DFT results

Formula; Space group; Method; Remark; Result
rhombohedral Ag₃SI; R3, rhombohedral; r2SCAN; -; "highest phonon frequency 263 cm-1; highest longitudinal phonon frequency at gamma 262 cm-1"
Sr3LaMnCrO8; Amm2; r²SCAN+U; -; "highest phonon frequency 790 cm-1; mean phonon frequency 315 cm-1; Debye temperature of the mean phonon frequency 604 K; widest phonon gap 0 cm-1; zero point energy 58.5 meV/atom; isochoric specific heat at 298 K 0.443 J/(g K)"
MnAlCr4S8; F-43m; r2SCAN; -; "highest phonon frequency 402 cm-1; mean phonon frequency 246 cm-1; Debye temperature of the mean phonon frequency 472 K; widest phonon gap 22 cm-1; zero point energy 45.7 meV/atom; isochoric specific heat at 298 K 0.563 J/(g K)"
rhombohedral AgBS₂; R3c, rhombohedral; r2SCAN; -; "highest phonon frequency 970 cm-1; highest longitudinal phonon frequency at gamma 970 cm-1; mean phonon frequency 316 cm-1; Debye temperature of the mean phonon frequency 606 K; widest phonon gap 356 cm-1; zero point energy 58.8 meV/atom"
orthorhombic BeCsF₃; Pnma, orthorhombic; r2SCAN; -; "highest phonon frequency 994 cm-1; highest longitudinal phonon frequency at gamma 994 cm-1; mean phonon frequency 325 cm-1; Debye temperature of the mean phonon frequency 623 K; widest phonon gap 62 cm-1; zero point energy 60.4 meV/atom"
RbCdBr3; Pnma; r²SCAN+rVV10; -; "highest phonon frequency 185 cm-1; highest longitudinal phonon frequency at gamma 185 cm-1; mean phonon frequency 92 cm-1; Debye temperature of the mean phonon frequency 176 K; widest phonon gap 0 cm-1; zero point energy 17.1 meV/atom"
rhombohedral RhScSr₃O₆; R-3c, rhombohedral; r2SCAN; -; "highest phonon frequency 639 cm-1; highest longitudinal phonon frequency at gamma 639 cm-1; mean phonon frequency 308 cm-1; Debye temperature of the mean phonon frequency 590 K; widest phonon gap 11 cm-1; zero point energy 57.2 meV/atom"
Ge5F12; P21/c; r²SCAN+rVV10; -; "highest phonon frequency 692 cm-1; highest longitudinal phonon frequency at gamma 692 cm-1; mean phonon frequency 258 cm-1; Debye temperature of the mean phonon frequency 495 K; widest phonon gap 46 cm-1; zero point energy 47.9 meV/atom"
orthorhombic Mg₂Ba₂B₂TeO₁₀; Cmce, orthorhombic; r2SCAN; -; "highest phonon frequency 1421 cm-1; highest longitudinal phonon frequency at gamma 1405 cm-1; mean phonon frequency 446 cm-1; Debye temperature of the mean phonon frequency 855 K; widest phonon gap 230 cm-1; zero point energy 82.9 meV/atom"
monoclinic SnCrF₄; C2/c, monoclinic; r²SCAN+U; -; "highest phonon frequency 542 cm-1; highest longitudinal phonon frequency at gamma 542 cm-1; mean phonon frequency 234 cm-1; Debye temperature of the mean phonon frequency 449 K; widest phonon gap 0 cm-1; zero point energy 43.5 meV/atom"
CrTaF6; Fm-3m; r²SCAN+U; "has imaginary modes; may be too low, without LO-TO splitting"; highest phonon frequency 576 cm-1
trigonal MoTaHfO₆; P-31c, trigonal; r²SCAN+U; -; "highest phonon frequency 753 cm-1; mean phonon frequency 367 cm-1; Debye temperature of the mean phonon frequency 704 K; widest phonon gap 40 cm-1; zero point energy 68.3 meV/atom; isochoric specific heat at 298 K 0.307 J/(g K)"
orthorhombic CrCoO₄; Cmcm, orthorhombic; r²SCAN+U; -; "highest phonon frequency 1004 cm-1; highest longitudinal phonon frequency at gamma 1002 cm-1; mean phonon frequency 407 cm-1; Debye temperature of the mean phonon frequency 782 K; widest phonon gap 278 cm-1; zero point energy 75.8 meV/atom"
orthorhombic ordered Mg₀.₅Cd₀.₅Te; Amm2, orthorhombic; r²SCAN+rVV10; -; "highest phonon frequency 283 cm-1; highest longitudinal phonon frequency at gamma 278 cm-1; mean phonon frequency 128 cm-1; Debye temperature of the mean phonon frequency 245 K; widest phonon gap 45 cm-1; zero point energy 23.8 meV/atom"
hexagonal BaAlBO₃F₂; P-62c, hexagonal; r2SCAN; -; "highest phonon frequency 1384 cm-1; highest longitudinal phonon frequency at gamma 1384 cm-1; mean phonon frequency 453 cm-1; Debye temperature of the mean phonon frequency 869 K; widest phonon gap 270 cm-1; zero point energy 84.2 meV/atom"
monoclinic MnMg₄O₅; C2/m, monoclinic; r²SCAN+U; -; "highest phonon frequency 677 cm-1; highest longitudinal phonon frequency at gamma 669 cm-1; mean phonon frequency 370 cm-1; Debye temperature of the mean phonon frequency 710 K; widest phonon gap 0 cm-1; zero point energy 68.8 meV/atom"
monoclinic Y₃NdS₆; P2₁/m, monoclinic; r2SCAN; -; "highest phonon frequency 364 cm-1; highest longitudinal phonon frequency at gamma 364 cm-1; mean phonon frequency 193 cm-1; Debye temperature of the mean phonon frequency 370 K; widest phonon gap 0 cm-1; zero point energy 35.9 meV/atom"
BiNiIrO6; P42nm; r²SCAN+U; -; "highest phonon frequency 719 cm-1; mean phonon frequency 361 cm-1; Debye temperature of the mean phonon frequency 692 K; widest phonon gap 82 cm-1; zero point energy 67.0 meV/atom; isochoric specific heat at 298 K 0.307 J/(g K)"
rhombohedral OsLi₄H₆; R-3c, rhombohedral; r2SCAN; -; "highest phonon frequency 1958 cm-1; mean phonon frequency 707 cm-1; Debye temperature of the mean phonon frequency 1356 K; widest phonon gap 749 cm-1; zero point energy 131.5 meV/atom; isochoric specific heat at 298 K 0.664 J/(g K)"
Ba3PtO5; P4/mbm; r2SCAN; "has imaginary modes; may be too low, without LO-TO splitting"; highest phonon frequency 666 cm-1
orthorhombic HgPrCsSe₃; Cmcm, orthorhombic; r²SCAN+rVV10; -; "highest phonon frequency 195 cm-1; highest longitudinal phonon frequency at gamma 195 cm-1; mean phonon frequency 101 cm-1; Debye temperature of the mean phonon frequency 194 K; widest phonon gap 0 cm-1; zero point energy 18.8 meV/atom"
orthorhombic NaOH·H₂O; Pbca, orthorhombic; r²SCAN+rVV10; -; "highest phonon frequency 3700 cm-1; mean phonon frequency 977 cm-1; Debye temperature of the mean phonon frequency 1874 K; widest phonon gap 1198 cm-1; zero point energy 181.6 meV/atom; isochoric specific heat at 298 K 1.37 J/(g K)"
trigonal Y₂O₂Se; P-3m1, trigonal; r2SCAN; -; "highest phonon frequency 572 cm-1; highest longitudinal phonon frequency at gamma 571 cm-1; mean phonon frequency 264 cm-1; Debye temperature of the mean phonon frequency 506 K; widest phonon gap 19 cm-1; zero point energy 49.0 meV/atom"
Zr6N; P-31m; r2SCAN; -; "highest phonon frequency 485 cm-1; mean phonon frequency 195 cm-1; Debye temperature of the mean phonon frequency 373 K; widest phonon gap 199 cm-1; zero point energy 36.2 meV/atom; isochoric specific heat at 298 K 0.284 J/(g K)"